First-principles data

Crystal & Symmetry & Case & Method & Remark & Result \\
\hline
reactant complex of the gas-phase ligand exchange Ru(Me-amd)2(CO)2 + BCl3 → Ru(Me-amd)Cl(CO)2 + BCl2N(C(CH3)(NCH3))(CH3) & - & singlet; Me-amd: N,N'-dimethylacetamidinate & r²SCAN-D4//ωB97X-D3(BJ) & not checked against measurements & enthalpy at 298 K relative to the separated reactants -101.9 kJ/mol \\
a-Al$_2$O$_3$/a-InGaZnO$_4$ stack & - & In atom (bonded to 5 O at 2.08 to 2.26 Å; 5.6 Å from the defect's centre; 1.1 Å into the amorphous InGaZnO4 from the interface) at an O vacancy with added H (charge +3; 0.4 Å into the amorphous InGaZnO4 from the interface) in a stack & PBEsol ΔSCF on HSE06 geometries & atoms' shifts narrowly missed their lab check; one small model of the interface; includes a wider rearrangement of the stack; an unsure alignment; atoms move off their sites; the passivant doesn't stay bonded at the defect & core-level In 3d binding-energy shift (relative to the mean line inside the amorphous InGaZnO4 without the defect) 0.56 eV; initial-state part of the In 3d shift (relative to the mean line inside the amorphous InGaZnO4 without the defect) 0.55 eV; final-state (screening) part of the In 3d shift (relative to the mean line inside the amorphous InGaZnO4 without the defect) 0.01 eV \\
OH-terminated amorphous SiO$_2$ (4.1 OH nm⁻²) & - & C atom (bonded to 3 H and C; one of 8 alike) of intact adsorbed Hf(OiPr)4, θ = 0.34 nm⁻² & HSE06 ΔSCF on r²SCAN+rVV10 geometries & not checked against measurements; one small patch, and a learned potential made the glass; the surface is metastable, as it has a lower form; at best metastable, as a reacted form is lower & core-level C 1s binding-energy shift (relative to C bonded to 3 H and C in gaseous Hf(OiPr)4) -0.21 eV \\
amorphous In-Ga-Zn oxide (In:Ga:Zn = 1:4:1) & - & O atom (bonded to 1 Ga and 2 Zn; to 2 Ga and 2 Zn without the defect; 3.06 Å from the defect) at an O vacancy (charge +2; the missing O was bonded to 1 In, 2 Ga and 1 Zn; nearest metals In at 2.4 Å, Ga at 2.5 Å, Zn at 2.7 Å, Ga at 2.8 Å and Zn at 3.2 Å) & r2SCAN & not checked against measurements; a learned potential made the glass; includes a lasting rearrangement of the glass; without the cell's charged background, about 0.2 eV higher per unit of positive charge; with the core hole its sign may differ & initial-state O 1s binding-energy shift (relative to its element's mean in the defect-free film) -0.87 eV; initial-state O 1s binding-energy shift (relative to the same atom without the defect) -0.47 eV \\
O_i defect in amorphous In-Ga oxide, cation ratio In:Ga = 1:1 & - & site hosting a peroxo group at defect charge 0, one O having Ga and In neighbors at 1.94 and 2.27 Å respectively, its partner two Ga at 1.89 and 2.07 Å & r2SCAN & a learned potential made the glass; not checked against measurements, and a related check on crystals missed; a single hole may be bound too weakly; one site in one model & transition level below conduction band (0/-1) 0.18 eV; transition level below conduction band (-1/-2) 0.80 eV; transition level above valence band (0/-1) 1.42 eV; transition level above valence band (-1/-2) 0.80 eV \\
initially bare 4H-SiC(11-20), after adsorbing 3.7 Br per nm² & - & reaction 1/2 Br2(g) → Br(surface), 1.07 nm² cell & RPBE//r²SCAN+rVV10 & r2SCAN+rVV10 missed its lab check on metals & mean reaction energy (from zero up to this coverage) -1.35 eV; mean reaction energy (from 1.9 per nm² up to this coverage) -1.32 eV \\
N vacancy with added F near the interface of SiO$_2$ on the polar faces of GaN & - & 3.9 Å deep in GaN, interface 1, Ga-face (0001) GaN/SiO$_2$ & r2SCAN & one site in one model; not checked against measurements & binding energy (positive if bound) relative to interstitial F 4.9 Å into the GaN (Fermi level at the VBM of GaN) 6.77 eV; binding energy (positive if bound) relative to interstitial F 4.9 Å into the GaN (Fermi level at mid-gap of GaN) 4.41 eV; binding energy (positive if bound) relative to interstitial F 4.9 Å into the GaN (Fermi level at the CBM of GaN) 2.76 eV \\
reaction Zr(MeCp)* → Zr(cyclo[C(CH3)CHCCHCH])* + H* on Al-terminated D023-ZrAl3(110) & - & - & harmonic transition-state theory on optB88-vdW//rev-vdW-DF2 & the same calculation in rev-vdW-DF2 missed its lab check on barriers & log10 of the forward rate constant in s⁻¹ (200 °C) -5.5; log10 of the forward rate constant in s⁻¹ (300 °C) -2.4; log10 of the forward rate constant in s⁻¹ (400 °C) -0.2; log10 of the backward rate constant in s⁻¹ (300 °C, per site at unit coverages) 2.4 \\
W diffusion along the Σ13 (31-40)[0001] symmetric tilt grain boundary in hcp Ru & - & - & r2SCAN & this method missed its lab check & migration barrier of the pair of substitutional W and a vacancy on Ru sites (along [0001]) 1.60 eV; migration barrier of the pair of substitutional W and a vacancy on Ru sites (along [5-720]) 1.67 eV; migration barrier of the W interstitial or interstitialcy (along [0001]) 0.85 eV \\
N at the transition state for diffusion into the stepped Ir(211) surface & - & 5.5 N/nm² (4/cell), weakest-bound adatom, surface ↔ subsurface (≤ 2.15 Å deep), most stable site of each, rest on the surface & rev-vdW-DF2 & - & height of N above the clean surface's top atoms -0.56 Å; distance from N to the nearest Ir 1.90 Å; distance from N to the nearest other N of the layer 2.91 Å; Bader charge of N -0.74 e \\
lone Rh adatom on stepped Pd(111) at the B step (triangular microfacet) & - & - & transition-state theory on r²SCAN+rVV10 with PBEsol's prefactor & this method missed its lab check on barriers; the adatom is metastable, as it's lower once it enters or rearranges the surface; the slab's magnetism may be an artefact; the prefactor is assumed, and may be tenfold off; only a scale, as the barrier is under 3 kT & rate per path of descending the step by exchange (100 °C) 1.5e+11 s⁻¹; rate per path of descending the step by exchange (250 °C) 3.3e+11 s⁻¹; rate per path of descending the step by exchange (400 °C) 5e+11 s⁻¹ \\
adsorbate-free ($\bar{1}$11) face of monoclinic-phase HfO$_2$ & - & band of the rock of CH3 bonded to Si (the 2nd highest in wavenumber of 3 such; one mode per cell) at the reacting site after the step SiMe2(NMe2)2 → SiMe2(NMe2)* + NMe2*, supercell cross-section 1.3 nm² & r²SCAN+rVV10 & such values missed their lab check in r2SCAN+rVV10; the product may have lower forms & harmonic wavenumber 740 cm-1; harmonic wavenumber with D in place of H 576 cm-1 \\
HfZrO$_4$ & Pc & complex formed by magnesium at the hafnium position and titanium at the hafnium position (MgHf–TiHf), polar orthorhombic phase, Hf and Zr in alternate (001) planes, charge -1, spin 1/2, about C1 symmetry, nucleus: Zr with 7 O at 2.03 to 2.29 Å, 2.29 Å from the atom with the most spin & DD-PBE0 on HSE06 geometries & this charge is never the stable one; the isotropic part is numerically unsure by about 3 MHz; the isotropic part lacks core polarization & isotropic ⁹¹Zr hyperfine coupling a 8.95 MHz \\
cubic ScAl & Pm$\bar{3}$m & vacancy-mediated migration of antimony, substitutional on the Al site, paired with V_Al & optB86b-vdW on r²SCAN geometries & the same calculation in r2SCAN missed its lab check; the whole cell distorts, so it may depend on the cell's size; an upper bound & activation energy of diffusion at a fixed vacancy concentration 2.10 eV \\
monoclinic ZrO2 & P21/c & Al on Zr's site next to Ga on Zr's site, charge -1, spin 1/2, about C1 symmetry, nucleus: Zr with 7 O at 2.05 to 2.28 Å, 3.44 Å from the atom with the most spin & HSE06 & this charge is never the stable one; the isotropic part is numerically unsure by about 3 MHz; the isotropic part lacks core polarization & principal ⁹¹Zr hyperfine value (smallest in size) 1.65 MHz; principal ⁹¹Zr hyperfine value (middle in size) 2.28 MHz; principal ⁹¹Zr hyperfine value (largest in size) 2.58 MHz \\
Si-N bond breaking in silicon nitride (modeled by the cluster Si(NHSiH$_3$)$_2$(NH$_2$)-NHSiH$_3$) by an aqueous etchant of HF plus H$_3$PO$_4$ & - & microsolvated by 3 additional H2O, c(preassociated etchant) = 1 mol/L, associative path & PBE0-D3(BJ)/SMD//B3LYP-D4 & this method missed its lab check & Gibbs energy of the reactant complex relative to the separated reactants (25 °C) -19.0 kJ/mol; Gibbs energy of the first transition state relative to the separated reactants (Si-F forms and H transfer, 25 °C) 21.6 kJ/mol; Gibbs energy of the first intermediate relative to the separated reactants (adduct, 25 °C) -43.1 kJ/mol; Gibbs energy of the second transition state relative to the separated reactants (H transfer, 25 °C) -41.9 kJ/mol; Gibbs energy of the second intermediate relative to the separated reactants (adduct, 25 °C) -44.8 kJ/mol; Gibbs energy of the third transition state relative to the separated reactants (Si-N breaks, 25 °C) -22.3 kJ/mol \\
WSi2 & I4/mmm & S migration by the interstitial mechanism, in the slowest direction, along [001] & PBEsol + harmonic transition-state theory on rescaled r²SCAN geometries and vibrations & not checked against measurements; most of the impurity would be trapped at vacancies, so a measured diffusivity would be lower & log10 of the diffusivity in m²/s (100 °C) -31.4; log10 of the diffusivity in m²/s (400 °C) -19.7; log10 of the diffusivity in m²/s (800 °C) -14.3; activation energy of diffusion (Arrhenius slope at 400 °C) 1.95 eV; log10 of the diffusion prefactor D0 in m²/s (400 °C) -5.1 \\
the gas-phase dissociative electron attachment e⁻ + NbFCl4 → NbFCl3⁻ + Cl & - & - & CCSD(T)//ωB97X-D3(BJ) & not checked against measurements; a large triples correction & thermochemical threshold energy at 0 K 0.75 eV \\
beta-Si$_3$N$_4$ & P6$_3$/m & complex formed by magnesium at the silicon position and silicon on the nitrogen site (MgSi–SiN), 3-fold Si-coordinated N site, mean distance 1.73 Å, total magnetic moment 0 μB for q = +1 and 1 μB for q = 0 & DD-r²SCAN & such values missed their lab check & relaxation energy (charge +1, from the geometry of charge 0) 0.99 eV; Huang Rhys factor (charge +1, from the geometry of charge 0) 22; effective phonon energy (charge +1, along the +1/0 configuration coordinate) 38 meV; relaxation energy (charge 0, from the geometry of charge +1) 1.04 eV; Huang Rhys factor (charge 0, from the geometry of charge +1) 23; effective phonon energy (charge 0, along the +1/0 configuration coordinate) 40 meV \\
RuCp2 adsorbed on AlN(10-10), with one OH on each top Al and one H on each top N & - & coverage 1.08 per nm², intact & r²SCAN+rVV10 & the surface is metastable, as it has a lower form & shortest nonbonded distance from adsorbate H to surface H 2.06 Å \\
theta-Al$_2$O$_3$ & C2/m & complex formed by hafnium at the aluminum position and the aluminum vacancy (HfAl–VAl), q = -1, S = 1/2, at the Al site with 4 O neighbors (avg. 1.77 Å) and the Al site with 6 O neighbors (avg. 1.93 Å), approximately Cs symmetry & r²SCAN on HSE06 geometries & - & net spin on all the Al atoms -0.01 electrons; net spin on all the Hf atoms 0.00 electrons; net spin on all the O atoms 1.01 electrons \\
the aqueous cleavage of the Si-N bond of Si(SiH3)2(NH2)-NHSiH3 (a cluster model of silicon-rich nitride) by HF2⁻ & - & 3 further explicit waters, etchant at 1 mol/L, associative path & ωB97M-V/C-PCM//B3LYP-D4 & this method missed its lab check; probably overstates the barrier, as another protonated group would leave first; ωB97M-V's Si-N barriers are far below those from measured etch rates & Gibbs energy barrier at 25 °C (largest rise from the reactants or any minimum reached first) 45.9 kJ/mol; log10 of the Eyring rate per bond in s⁻¹ (25 °C, 1 mol/L of etchant) 4.8 \\
amorphous multicomponent oxide with In, Ga and Zn cations in a mole ratio of 3:2:1 & - & O atom (bonded to 3 In; 2.84 Å from the defect) at interstitial H (charge -1; as a hydroxyl; nearest metals Ga at 2.3 Å, In at 2.3 Å, In at 2.6 Å, In at 2.9 Å and Ga at 2.9 Å) & LAK on r²SCAN geometries & such values missed their lab check; a learned potential made the glass; it may ionize in a larger cell; metals trap two of the electrons, and in HSE06 such forms are almost never as stable as charge +1 & quadrupole coupling C_Q of ¹⁷O 5.06 MHz \\
(100)-oriented Si$_{0.5}$Ge$_{0.5}$ with a 2×1 surface whose dimer atoms each carry one H & - & etch step H2O2(g) → H2O (near the surface, with no covalent bond to it) + O (on the site's neighbour Ge and a further Ge), with the surface's Ge-Ge parted (the first reaction of H2O2 near the Si-Ge back bond of (*Ge)(*GeH)(*Si)SiH), near the site: one Ge that starts bonded to Si at 2.40, Ge at 2.43, Ge at 2.45 and Ge at 2.45 Å, 1.22 nm² cell & transition-state theory on rev-vdW-DF2//r²SCAN+rVV10 & r2SCAN+rVV10 missed its lab check on barriers; another bond may react more easily; one random arrangement of the alloy & log10 of the rate of crossing the barrier in s⁻¹ (from the gas at 1 Torr, per free site, 25 °C) -1.0; log10 of the rate of crossing the barrier in s⁻¹ (from the gas at 1 Torr, per free site, 250 °C) 0.8; log10 of the rate of crossing the barrier in s⁻¹ (from the gas at 1 Torr, per free site, 600 °C) 2.0; log10 of the rate constant of crossing the barrier in s⁻¹ (from the adsorbed state, 25 °C) 4.4; log10 of the rate constant of crossing the barrier in s⁻¹ (from the adsorbed state, 250 °C) 7.9; log10 of the rate constant of crossing the barrier in s⁻¹ (from the adsorbed state, 600 °C) 9.9 \\
a-GeSe & - & reaction Ge-Se + HCl → Ge-Cl + H-Se of one molecule with one Ge-Se bond, at one 2.4 Å bond picked as typical, with the attacked Ge bonded to 2 Se and 2 Ge, and the leaving Se to 2 Ge at an angle of 96° to the bond, in the product & r²SCAN+rVV10 & a learned potential made the glass; the attacked bond doesn't fully break & distance from the attacked Ge to the leaving Se 2.73 Å; distance from the attacked Ge to the molecule's Cl 2.41 Å; distance from the molecule's Cl to the transferred H 4.35 Å; distance from the leaving Se to the transferred H 1.48 Å \\
zero-bias junction of FE Hf$_{0.5}$Zr$_{0.5}$O$_2$(001) (Pca2_1) with O-terminated IrO$_2$(100) on both sides & - & 8 cation planes thick, ordered alloy, rutile IrO2 strained to fit the film, abrupt single-domain model, polarization counted from cubic fluorite, with 1/2 O added for each outermost cation at its top interface, polarized toward the top interface, reached by spontaneous reversal from the opposite polarity & TASK on r²SCAN+rVV10 geometries & not checked against measurements & out-of-plane electric field in the film (negative if it opposes the polarization) -6.3 MV/cm \\
cubic Ga$_3$AlP$_4$ & P$\bar{4}$3m & iridium at the aluminum position (IrAl), alloy with an ordered atomic arrangement & DD-RSH-CAM & spin-orbit coupling matters here, and is left out; less sure for a partly filled d or f shell; a lower state may be missing; a charge may not be stable & transition level above valence band (+1/0) 1.09 eV; transition level below conduction band (+1/0) 1.28 eV; transition level above valence band (0/-1) 1.12 eV; transition level below conduction band (0/-1) 1.25 eV \\
β-Ga$_2$O$_3$ & C2/m & complex formed by carbon at the oxygen position and an interstitial hydrogen atom (C$_\text{O}$–H$_\text{i}$), 3-fold Ga-coordinated O site, mean distance 1.91 Å, total magnetic moment 1 μB for q = +2 and 0 μB for q = +1, metastable configuration for q = +1 & HISS & it has rearranged away from the named sites; one charge is never the lowest (negative U); this method missed its lab check & transition level above valence band (+2/+1) 2.65 eV; transition level below conduction band (+2/+1) 2.74 eV \\
clean Si(100) (p(2×2), buckled dimers) & - & one impact of a neutral 50 eV Kr atom, at normal incidence, lateral offsets 1.79 Å from Si at the top and 0.84 Å from Si 1.4 Å down from the top, surface at 0 K, at F$_{max}$ on the projectile & PBEsol on r²SCAN geometries & not checked against measurements; one trajectory, not a mean & potential energy (relative to the slab at rest and the projectile far away) 11.69 eV \\
triclinic Ge$_4$Se$_3$S & P$\bar{1}$ & interstitial tungsten atom (W$_\text{i}$), alloy with an ordered atomic arrangement & DD-RSH-CAM & a lower state may be missing; spin-orbit coupling matters here, and is left out; less sure for a partly filled d or f shell; a charge may not be stable; this method missed its lab check & transition level above valence band (+1/0) 0.68 eV; transition level below conduction band (+1/0) 0.73 eV; transition level above valence band (-2/-3) 1.41 eV; transition level below conduction band (-2/-3) 0.00 eV \\
amorphous In-Ga oxide (In:Ga = 1:5) & - & O atom (bonded to 3 Ga at 1.84 to 2.15 Å), defect-free, quenched sample 8 & LAK on r²SCAN geometries & such values missed their lab check; a learned potential made the glass & quadrupole coupling C_Q of ¹⁷O 4.67 MHz \\
gas-phase H$_2$S activation by MoCl$_4$ through oxidative addition to yield MoH(SH)Cl$_4$ & - & - & transition-state theory with Eckart tunneling on PW6B95-D3(BJ)//ωB97X-D3(BJ) & the same calculation in ωB97M-V missed its lab check on rates; needs a change of spin, so may be far slower; another path, which needs no crossing of spins, may set the rate; may be far slower at low pressure & log10 of the rate constant in cm³ molecule⁻¹ s⁻¹ (100 °C, singlet path, high-pressure limit) -29.8; log10 of the rate constant in cm³ molecule⁻¹ s⁻¹ (200 °C, singlet path, high-pressure limit) -26.4; log10 of the rate constant in cm³ molecule⁻¹ s⁻¹ (300 °C, singlet path, high-pressure limit) -24.1; log10 of the rate constant in cm³ molecule⁻¹ s⁻¹ (400 °C, singlet path, high-pressure limit) -22.5 \\